At the r2SCAN + T-matrix and Boltzmann transport level, a substitutional Zn impurity at the Si site in zinc-blende silicon carbide (charge -2, no free-carrier scattering, 1e20 defects/cm³) (remark: this method missed its lab check on dopants that give free carriers; may not be converged in the phonon mesh) shows a lattice thermal conductivity κ$_L$ at 300 K in the mass-only approximation for defect scattering of 288 W/(m·K).